First-principles data

crystal & system & method & nearest surface Ru distance from adsorbate H [Å] \\
\hline
H adatom on Ru(0001) precovered with 12.6 O atoms per nm² & in-plane cell area 1.59 nm² & rev-vdW-DF2 & 1.85 \\